Simulation summary

| crystal | system | method | remark | shortest lattice parameter of the pseudocubic cell [Å] | pseudocubic lattice parameter b_pc, with a_pc ≤ b_pc ≤ c_pc [Å] | largest pseudocubic lattice parameter [Å] |
|---|---|---|---|---|---|---|
| cation–anion co-doped tetragonal Hf0.5Zr0.5O2 (P42/nmc) with Sc on 6.25% of cation sites and H on 3.12% of anion sites | stress-free, Hf15Zr15Sc2O62H2 SQS supercell, one configuration | r2SCAN meta-GGA | not checked against measurements | 5.072 | 5.072 | 5.205 |
| antipolar orthorhombic Pbca Hf0.25Zr0.75O2 with an yttrium cation fraction of 12.5% and a compensating oxygen-vacancy concentration of 3.12% of O sites | stress-free, Zr21Hf7Y4O62 SQS supercell, one configuration | r2SCAN meta-GGA | - | 5.085 | 5.149 | 5.276 |
| antipolar orthorhombic (Pbca) HfO2 with Si on 6.25% of the cation sites and Ce on 6.25% of the cation sites | stress-free, one quasi-random Hf28Si2Ce2O64 cell | DFT-LDA | not checked against measurements | 4.967 | 5.024 | 5.171 |
| antipolar orthorhombic (Pbca) HfO2 with Al on 3.12% of the cation sites, Y on 3.12% of the cation sites and compensating vacancies on 1.56% of the O sites | stress-free, one quasi-random Hf30AlYO63 cell | r²SCAN+rVV10 | not checked against measurements | 4.997 | 5.058 | 5.214 |